DFT results

We ran rev-vdW-DF2//r2SCAN+rVV10 on the reaction OH* + iPrOH → OiPr* + H2O (iPrOH = isopropanol) on amorphous Al2O3 with 7.2 OH/nm² (1.11 nm² surface unit cell) (remark: r2SCAN+rVV10 missed its lab check on barriers; one patch of a glass that a learned potential made; the slab has a lower form) and found that its activation barrier (from the adsorbed state) is 0.97 eV and its transition-state energy (relative to the separated reactants) is -0.14 eV. When an ordered monolayer of the alcohol C4H10O (R-OH → RO* + H*, R = butyl, H* on a surface anion) on clean (-111) surface of monoclinic HfO2 (2.29 molecules per square nanometre, with 1 in the computational cell) is calculated with rev-vdW-DF2, the number of gauche bonds in the tails is 0 per cell, the mean number of bonds to the surface is 1 per molecule and the bond length from the molecule's O to the surface's Hf is 2.02 Å.